DFT results

Within a learned potential, on a structure that the potential relaxed and DFT didn't, BiSc3Ba in I4/mmm, tetragonal is found to have a volume of the MLFF-optimized structure without DFT optimization of 30.30 Å³ per atom, an E_f (MLIP energy and geometry, not DFT-relaxed) of -0.447 eV per atom and a ΔE_MLIP vs. competing phases (MLIP-relaxed, not DFT-relaxed) of 46 meV/atom.
Within DFT (r2SCAN), a (112)-oriented Al2Au2Th surface in P4/nmm, tetragonal (remark: on (112), with the saddle 0.26 eV below the gas) is found to have a r2SCAN activation energy for NH3 dissociation from the gas phase of 0.00 eV.
Within DFT (r2SCAN), Sc5Ni3 in P4/ncc is found to have a volume of 18 Å³ per atom.
a (210)-oriented Ta2Ti2Cu3O12 surface in Pn-3, cubic was studied in r²SCAN+U (remark: may be polar), where its surface energy per unit area equals 1.5 J m⁻².
Within DFT (r2SCAN), CuAsTe in Pnma, orthorhombic is found to have a mass per unit volume of 5.96 g cm⁻³, a formation energy ΔEcp relative to the most competing phases of -7 meV/atom, an E_coh per atom of 3.08 eV per atom and a density of states at the Fermi level of 0.18 per eV per atom.
The (11-22) surface of Sc3WRe5 in P63/mcm was studied in DFT (r2SCAN), where its surface energy per unit area equals 2.8 J m⁻².
Ta3Nb4B4C4 in Immm was studied in DFT (r2SCAN), where its elastic shear modulus equals 207 GPa and its elastic modulus (E) equals 507 GPa.
Within r²SCAN+U, NiBaO3 in R-3m, rhombohedral is found to have an E_form of -1.8 eV per atom.
ordered BaZr0.5Ti0.5S3 in P21/c, monoclinic was studied in r²SCAN+rVV10, where its net magnetization equals 0.0 Bohr magnetons per atom.
Within r²SCAN+rVV10, a (001)-oriented TaMgF7 surface in Imma, orthorhombic is found to have an ionization energy of 10.0 eV.
Within DFT (r2SCAN), monoclinic Li2SnO3 in C2/c is found to have a volume of 10 Å³ per atom.
Within r²SCAN+U+rVV10, Sr4CuO8 in Cc, monoclinic is found to have a bulk modulus B0 of 64 GPa.
Within a search for surface states (r²SCAN), Mg2CaAsP in P2/c, monoclinic is found to have a computed energy range of the band gap covered by surface states of 0.00 eV, a computed extension of filled surface states into the gap from the valence band edge of 0.00 eV and a computed extent of unoccupied surface states into the band gap of 0.00 eV.
Within r²SCAN+rVV10, TiSiP4O14 in P-3, trigonal is found to have an E_form of -2.6 eV per atom.
Within r²SCAN+rVV10, a (0001)-oriented ReNaN2 surface in P63/mmc, hexagonal is found to have a surface energy per unit area of 1.4 J m⁻².
Within HSE06+D3, TbH2Cl in R-3m, rhombohedral is found to have a volume of 14 Å³ per atom.